{"compound": "Y6Al2CrN3", "space_group": "C2/m", "method": "r2SCAN", "remark": "not the ground state; doubtful: the cell and its end members may not have kept one structure", "mixing energy relative to Y2CrN and Y2AlN in the R-3m structure [meV/atom]": -6.253}